Computed values

[HSE06] NaAgAlF6 [P42nm]: theoretical minimum direct band gap = 2.50 eV
[HSE06] BaPaO3 [Pm-3m]: theoretical minimum direct band gap = 1.46 eV
[HSE06] RbNpVCl6 [P-31c]: theoretical minimum direct band gap = 3.80 eV
[HSE06] MgNi2(PO4)2 [C2/c]: theoretical minimum direct band gap = 4.78 eV
[GW (G0W0 from HSE06)] BiCu2O4 [I41/a]: theoretical minimum direct band gap = 1.79 eV, Z(VBM) = 0.75, quasiparticle weight at the conduction band minimum = 0.73
[HSE06] LiPuO2(AsO4) [P-1]: theoretical minimum direct band gap = 3.41 eV
[HSE06] AgTeSe [P1]: theoretical minimum direct band gap = 0.88 eV, theoretical Eg (with SOC) = 0.75 eV, theoretical min. direct gap (incl. SOC) = 0.85 eV
[r2SCAN+U] Rb2CaNiF6 [Fm-3m]: theoretical minimum direct band gap = 5.57 eV
[HSE06] C21H14BrNO [P-1]: theoretical minimum direct band gap = 2.31 eV, theoretical Eg (with SOC) = 2.28 eV
[GW (G0W0 from r2SCAN)] La2ScRhO6 [P21/c]: theoretical minimum direct band gap = 3.64 eV, Z(VBM) = 0.75, quasiparticle weight at the conduction band minimum = 0.77, theoretical Eg (with SOC) = 3.53 eV, theoretical min. direct gap (incl. SOC) = 3.62 eV
[r²SCAN] Cm2H4Se [R-3m]: theoretical minimum direct band gap = 1.81 eV
[HSE06] Na3ZnIn3Cl8 [R-3m]: theoretical minimum direct band gap = 3.45 eV, theoretical Eg (with SOC) = 3.04 eV
[r²SCAN] Li4Sr3Ge2N6 [C2/m]: theoretical minimum direct band gap = 2.94 eV
[r2SCAN+rVV10] KTcBr6Cl [P1]: theoretical minimum direct band gap = 1.48 eV
[r²SCAN] SrIn2N2 [P63/mmc]: theoretical minimum direct band gap = 0.62 eV
[HSE06] C5H5AgO4 [P21]: theoretical minimum direct band gap = 4.99 eV, theoretical Eg (with SOC) = 4.79 eV